Computed values

At the r2SCAN meta-GGA level, Sr3C3Te (space group P-6m2) shows a powder SHG coefficient of 7.28 pm/V, a max. d_SHG (all polarizations parallel) of 10.5 pm/V and a Miller coefficient of 0.085 pm/V.
According to r2SCAN meta-GGA, Al4BaS7 (space group Pmn2_1) has a powder SHG coefficient of 2.65 pm/V, a max. d_SHG (all polarizations parallel) of 5.24 pm/V and a Miller coefficient of 0.059 pm/V.
At the r2SCAN meta-GGA level, RbOH (space group Cmc2_1) shows a powder SHG coefficient of 0.68 pm/V, a max. d_SHG (all polarizations parallel) of 1.07 pm/V and a Miller coefficient of 0.213 pm/V.
At the r2SCAN meta-GGA level, In3AsP2 (space group Cc) shows a powder SHG coefficient of 88.3 pm/V, a max. d_SHG (all polarizations parallel) of 121 pm/V and a Miller coefficient of 0.103 pm/V.